Within PBEsol on HSE06 geometries, a substitutional Y impurity at the Zr site next to a substitutional La impurity at the Zr site in HZO (#7) (polar orthorhombic phase, Hf and Zr in alternate (001) planes, charge -1, spin 1/2, about C1 symmetry, nucleus: Zr with 7 O at 2.05 to 2.21 Å, 3.11 Å from the atom with the most spin) (remark: this charge is never the stable one; the isotropic part is numerically unsure by about 3 MHz; the isotropic part lacks core polarization) is found to have an isotropic ⁹¹Zr hyperfine coupling a of 4.33 MHz.